DFT results

crystal & space group & theory & result \\
\hline
Ce-doped {Ca$_{10}$Y$_2$}[Ga$_6$Mg$_2$](Si$_{12}$)O$_{48}$ & - & ΔSCF with PBEsol & emission energy 2.389 eV \\
Cs3BN2 & I4/mmm & r2SCAN+rVV10 & energy of formation -0.5 eV per atom \\